{"compound": "VN", "space_group": "P-6m2", "system": "Cr migration by the vacancy mechanism, on V's site, paired with a vacancy of V, rich limits set by the pure elements or spontaneous vacancies, ignoring other compounds", "method": "DFT (r2SCAN)", "remark": "this method missed its lab check; diffusion in real samples may be far faster", "diffusion activation energy at the equilibrium vacancy concentration under V-rich conditions [eV]": 7.12, "diffusion activation energy at the equilibrium vacancy concentration under N-rich conditions [eV]": 4.41}
{"compound": "ZrC", "space_group": "Fm-3m", "system": "Co migration by the vacancy mechanism, on C's site, paired with a vacancy of C, rich limits set by the pure elements or spontaneous vacancies, ignoring other compounds", "method": "DFT (r2SCAN)", "remark": "this method missed its lab check; diffusion in real samples may be far faster", "diffusion activation energy at the equilibrium vacancy concentration under Zr-rich conditions [eV]": 2.16, "diffusion activation energy at the equilibrium vacancy concentration under C-rich conditions [eV]": 3.30}
{"compound": "NbSi2", "space_group": "P6222, hexagonal", "system": "Os diffusion via vacancies, Nb-substitutional, in a pair with V_Nb, rich limits at Δμi = 0 or zero vacancy formation energy, whichever is reached first, without other compounds", "method": "optB86b-vdW on r2SCAN geometries", "remark": "the same calculation in r2SCAN missed its lab check; an upper bound; diffusion in real samples may be far faster", "diffusion activation energy at the equilibrium vacancy concentration under Nb-rich conditions [eV]": 8.29, "diffusion activation energy at the equilibrium vacancy concentration under Si-rich conditions [eV]": 6.69}
{"compound": "Ti2CN", "space_group": "I41/amd, tetragonal", "system": "Ir diffusion via vacancies, ordered-alloy cell, substitutional defect at Ti as a complex with a Ti monovacancy", "method": "RPBE on r2SCAN geometries", "remark": "the same calculation in r2SCAN missed its lab check; diffusion in real samples may be far faster", "activation energy for diffusion including the vacancy formation energy relative to bulk titanium [eV]": 8.60}
{"compound": "TaN", "space_group": "P-6m2, hexagonal", "system": "Sc diffusion via vacancies, Ta-substitutional, in a pair with V_Ta, rich limits at Δμi = 0 or zero vacancy formation energy, whichever is reached first, without other compounds", "method": "PBEsol on r2SCAN geometries", "remark": "the same calculation in r2SCAN missed its lab check; diffusion in real samples may be far faster", "diffusion activation energy at the equilibrium vacancy concentration under Ta-rich conditions [eV]": 7.00, "diffusion activation energy at the equilibrium vacancy concentration under N-rich conditions [eV]": 4.33}
{"compound": "Al", "space_group": "Fm-3m, cubic", "system": "Ca diffusion via vacancies, replacing aluminum, with an aluminum-site vacancy as its partner", "method": "optB86b-vdW on r2SCAN geometries", "remark": "the same calculation in r2SCAN missed its lab check on differences between solutes", "activation energy of diffusion with equilibrium vacancies [eV]": 0.86, "diffusion activation energy at constant vacancy concentration [eV]": 0.33}
{"compound": "MoN", "space_group": "Pnma, orthorhombic", "system": "In diffusion via vacancies, on the Mo site, paired with a V_Mo, axes b < c < a, rich limits from the pure elements or spontaneous vacancy formation, competing phases ignored", "method": "optB86b-vdW on r2SCAN geometries", "remark": "the same calculation in r2SCAN missed its lab check; the perfect host can distort, which makes this less sure; a structure wasn't relaxed in its final electronic state; diffusion in real samples may be far faster", "diffusion activation energy at the equilibrium vacancy concentration under Mo-rich conditions [eV]": 3.57, "diffusion activation energy at the equilibrium vacancy concentration under N-rich conditions [eV]": 2.50}
{"compound": "Pd2Si", "space_group": "P-62m, hexagonal", "system": "Fe diffusion via vacancies, Pd-substitutional, in a pair with V_Pd, rich limits at Δμi = 0 or zero vacancy formation energy, whichever is reached first, without other compounds", "method": "RPBE on r2SCAN geometries", "remark": "the same calculation in r2SCAN missed its lab check; a lower path may be missing; diffusion in real samples may be far faster", "diffusion activation energy at the equilibrium vacancy concentration under Pd-rich conditions [eV]": 2.25, "diffusion activation energy at the equilibrium vacancy concentration under Si-rich conditions [eV]": 1.26}
{"compound": "WC", "space_group": "P-6m2, hexagonal", "system": "In diffusion via vacancies, C-substitutional, in a pair with V_C, rich limits at Δμi = 0 or zero vacancy formation energy, whichever is reached first, without other compounds", "method": "RPBE on r2SCAN geometries", "remark": "the same calculation in r2SCAN missed its lab check; an upper bound; diffusion in real samples may be far faster", "diffusion activation energy at the equilibrium vacancy concentration under W-rich conditions [eV]": 4.58, "diffusion activation energy at the equilibrium vacancy concentration under C-rich conditions [eV]": 4.98}
{"compound": "Ni3Si", "space_group": "Pm-3m, cubic", "system": "Re diffusion via vacancies, Ni-substitutional, in a pair with V_Ni, rich limits at Δμi = 0 or zero vacancy formation energy, whichever is reached first, without other compounds", "method": "PBEsol on r2SCAN geometries", "remark": "the same calculation in r2SCAN missed its lab check; diffusion in real samples may be far faster", "diffusion activation energy at the equilibrium vacancy concentration under Ni-rich conditions [eV]": 2.68, "diffusion activation energy at the equilibrium vacancy concentration under Si-rich conditions [eV]": 1.98}
{"compound": "Al2Au", "space_group": "Fm-3m, cubic", "system": "K diffusion via vacancies, Al-substitutional, in a pair with V_Al, rich limits at Δμi = 0 or zero vacancy formation energy, whichever is reached first, without other compounds", "method": "RPBE on r2SCAN geometries", "remark": "the same calculation in r2SCAN missed its lab check; may not be converged with the cell's size; diffusion in real samples may be far faster", "diffusion activation energy at the equilibrium vacancy concentration under Au-rich conditions [eV]": 0.64, "diffusion activation energy at the equilibrium vacancy concentration under Al-rich conditions [eV]": 1.27}
{"compound": "Al3Ni2", "space_group": "P-3m1, trigonal", "system": "Pd diffusion via vacancies, Ni-substitutional, in a pair with V_Ni, rich limits at Δμi = 0 or zero vacancy formation energy, whichever is reached first, without other compounds", "method": "RPBE on r2SCAN geometries", "remark": "the same calculation in r2SCAN missed its lab check; the whole cell distorts, so it may depend on the cell's size; diffusion in real samples may be far faster", "diffusion activation energy at the equilibrium vacancy concentration under Ni-rich conditions [eV]": 4.18, "diffusion activation energy at the equilibrium vacancy concentration under Al-rich conditions [eV]": 2.69}